Computed values

| crystal | symmetry | system | method | remark | result |
|---|---|---|---|---|---|
| Hf1 O6 Sr2 Zr1 | I4/m, No. 87 | biaxially strained by -1.5% in the (110) plane | PBEsol | - | E(ε) − E(0) 7.838 meV per atom; direction-averaged in-plane stress σ$_{ip}$ (positive for tension) -6.117 GPa |
| Ge1 Ni1 Pt1 Si1 | Pmn2$_{1}$, No. 31 | [100]–[010] shear strain: +1.5% | r²SCAN | doubtful: it includes the strain energy of another functional's geometry | E(ε) − E(0) 0.839 meV per atom |